Task: estimate the GGA-PBEsol result for TiTaWCo9 [P4mm, tetragonal].
Answer: heat of formation -0.24 eV atom⁻¹

Q: What does r²SCAN give for ErNi4Ag [F-43m]?
A: The highest spin magnetic moment among all atomic sites is 2.860 μB.

Task: estimate the MS2 result for AlBN2 [P-6m2, hexagonal] (P = 1 GPa) (remark: doubtful).
Answer: hole effective mass (harmonic mean over directions) 1.828 mₑ

Q: What does HSE06@PBE give for a freestanding sheet of ordered GaSe0.25S0.75 (uniaxial strain of -0.8% in the sheet plane, transverse to the shortest primitive vector) (remark: doubtful)?
A: The electron affinity is 3.45 eV.

Task: estimate the BLYP result for Ti2NbN3 [P-3m1] (+1.5% uniaxial strain along [0001], other dimensions held).
Answer: calculated bandgap 0.00 eV

Task: estimate the r2SCAN+rVV10 result for α-SnSe.
Answer: lowest optical phonon frequency at Γ (imaginary shown as negative) 33.69 cm^-1

Q: What does r²SCAN give for K2Na2OCl2 [I4/mmm, tetragonal] (remark: doubtful)?
A: The hole effective mass (harmonic mean over directions) is 1.597 mₑ.

Q: What does revPBE give for α-LiGaO2 (remark: doubtful: it includes the strain energy of another functional's geometry)?
A: The heat of formation is -1.75 eV atom⁻¹.

Task: estimate the WC result for MoOS [P4/nmm, tetragonal].
Answer: electronic DOS in a window of about ±0.2 eV centered on the Fermi energy 0.582 states/eV per atom

Q: What does GGA-PBE give for Mg2CuO3 [Immm, orthorhombic] (-1.6% strain applied along the [010] axis)?
A: The calculated bandgap is 0.00 eV.

Q: What does rev-vdW-DF2 give for Ga2B2N3P [Pmm2]?
A: The electronic DOS in a window of about ±0.2 eV centered on the Fermi energy is 0.205 states/eV per atom.

Q: What does PBE+D3(BJ) give for HfSSe [P3m1]?
A: The atomic volume is 22.9 Å³ per atom.

Task: estimate the PET-OMAD-S (machine-learned potential) result for Hf3Al3C5 [P63/mmc] (+1% biaxial strain in the (0001) plane, other dimensions held).
Answer: E_strained − E_unstrained 3.790 meV per atom and average in-plane stress (tensile positive) 5.062 GPa

Task: estimate the PBE+D3(BJ) result for HfSnS2Se2 [P2/m, monoclinic] ((100) biaxial strain, ε = +1.5%).
Answer: distance from tin to the furthest atom in its first coordination sphere 2.750 Å and strain along the (100) plane normal -1.278 %

Task: estimate the r²SCAN result for ordered TaW0.5Mo0.5C2 [Amm2, orthorhombic] (biaxially strained by +3% in the (010) plane, cell otherwise fixed) (remark: doubtful).
Answer: E_strained − E_unstrained 45.57 meV per atom

Task: estimate the GGA-PBE result for CuSnZn2O4 [C2/m, monoclinic].
Answer: electronic DOS in a window of about ±0.2 eV centered on the Fermi energy 0.212 states/eV per atom

Q: What does PET-OMAD-S (machine-learned potential) give for KNbH3 [Pm-3m] (+1% biaxial strain in the (111) plane)?
A: The E_strained − E_unstrained is 0.304 meV per atom and the average in-plane stress (tensile positive) is 0.573 GPa.

Task: estimate the GGA-PBE result for CuAu-I ordered InGaAs2 [P-4m2].
Answer: unit-cell edge length a 4.210 Å, cell parameter along the c axis 5.998 Å, D_calc 5.224 g/cc and mean nearest-neighbour distance 2.552 Å

Task: estimate the r²SCAN result for ordered AlP0.5As0.5 [P-4m2, tetragonal] (with the lattice vectors of Ga2PAs) (remark: without LO-TO splitting).
Answer: highest optical phonon frequency at Γ 422 cm^-1

Task: estimate the GGA-PBE result for ordered Hf0.25Zr0.5Ti0.25Si2 [Cm, monoclinic].
Answer: atomic volume 16.1 Å³ per atom

Q: What does Stillinger-Weber (force field) give for Hg5S3SeTe [Imm2]?
A: The lowest optical phonon frequency at Γ (imaginary shown as negative) is 35.94 cm^-1.

Task: estimate the PBE+D3(BJ) result for ordered MoS0.25Se0.75Te [P3m1, trigonal] ((0001) biaxial strain, ε = +0.8%).
Answer: atomic volume 21.7 Å³ per atom

Q: What does r²SCAN give for HfNbN2 [Cm, monoclinic] (biaxially strained by +2% in the (001) plane, cell otherwise fixed)?
A: The electronic DOS in a window of about ±0.4 eV centered on the Fermi energy is 0.338 states/eV per atom, the E_strained − E_unstrained is 18.25 meV per atom and the average in-plane stress (tensile positive) is 12.75 GPa.

Q: What does GFN1-xTB (tight binding) give for AuAg5Cl6 [R3, rhombohedral]?
A: The calculated bandgap is 2.08 eV.